Crystal & Symmetry & System & Theory & Remark & Result \\
\hline
WS$_2$ in the monolayer limit & - & one impact of a neutral 25 eV Ar atom, incidence along the surface normal, lateral distance 1.08 Å to an S at the top and 1.12 Å to a W 1.6 Å below the top, slab temperature 0 K & r2SCAN molecular dynamics & not checked against measurements; one trajectory, not a mean & Ar kinetic energy after reflection 5.21 eV; Ar energy retention on reflection 20.8 %; angle of reflection θ$_r$ of Ar relative to the normal 5 deg; θ$_{scat}$ of reflected Ar (measured from the incident direction) 175 deg \\
Ga on Al's site near the interface of amorphous Al2O3 on amorphous In3GaZn2O8 & - & 2.3 Å into the amorphous Al2O3 from interface 2, at a site bonded to 4 O & TASK & one site in one model; shallow levels aren't counted & lowest-formation-energy charge state across the whole amorphous In$_3$GaZn$_2$O$_8$ band gap 0.00 e \\
InGaZnO$_4$ (amorphous, quench rate = 270 K/ps) & - & H atom (neighbours In at 1.79 Å (which has 5 O), Zn at 1.96 Å (3 O); nearest O at 2.50 and 2.74 Å) at an O vacancy holding one H (charge 0; as H on metal; the missing O was bonded to 2 In and 1 Ga; nearest metals Ga at 1.9 Å, In at 2.3 Å, Zn at 2.7 Å, In at 2.7 Å and In at 3.6 Å) & r2SCAN & a learned potential made the glass; it may ionize in a larger cell; this form is never the stable one in HSE06 & local s spin magnetization inside the PAW sphere 0.013 electrons \\
the reaction Mo(C6H6)(CO)3* + O* → Mo(C6H6)(CO)2* + CO2* on Mo(110) precovered with 9.1 O per nm² & - & 1.75 nm² cell & harmonic transition-state theory on RPBE//rev-vdW-DF2 & the barrier may be far too high, as the path may not begin at the reactant's lowest pose; may be too fast, as any rise to the separated fragments isn't counted & log10 of the site-normalized forward rate constant in s⁻¹ at unit coverages, 200 °C -38.9; log10 of the site-normalized forward rate constant in s⁻¹ at unit coverages, 300 °C -29.9; log10 of the site-normalized forward rate constant in s⁻¹ at unit coverages, 400 °C -23.5 \\
bare CoSi2(111), ending in a Si-Co-Si trilayer & - & ordered monolayer of the carboxylic acid C9H18O2 (R-COOH → RCOO* + ½ H2, R = octyl), 4.1 × 10¹⁴ molecules/cm², 2 per cell & r2SCAN+rVV10 on rev-vdW-DF2 geometries & this kind of calculation missed its lab check; such changes were mostly too negative & work-function modification Δϕ due to the coating -2.85 eV \\
wurtzite AlN & P63mc & Mo on Al's site, net spin 0 μB at charge +3 and 1 μB at charge +2 & HISS & such values missed their lab check & vertical transition energy for radiative electron capture, initial charge state +3 4.55 eV; optical ionization energy (vertical) for electron detrapping from charge +2 6.28 eV; photon energy of vertical emission on hole capture at charge +2, if radiative 0.33 eV; E$_{abs}$ for hole photoemission to the valence band from q = +3 (vertical) 2.07 eV \\
cubic (B1) Al$_{0.75}$Sc$_{0.25}$N with 2.08% cation-site Hf and 2.08% anion-site C substitution & - & fully relaxed Al$_{35}$Sc$_{12}$HfCN$_{47}$ supercell, one special quasi-random structure & PBEsol & not checked against measurements & cell length a 4.189 Å \\
ZrCp(NMe2)3 adsorbed on hydroxylated rutile SnO2(110), with 4.7 terminal OH and 4.7 bridging OH per nm² & - & coverage 0.78 per nm², intact & r2SCAN+rVV10 & not checked against measurements; the gap nearly closes, so it's sensitive to the cell and method; depends on the slab's thickness; at best metastable, as a reacted form is lower in r2SCAN+rVV10 & adsorbate binding energy E$_b$ (more negative = stronger binding) -0.97 eV \\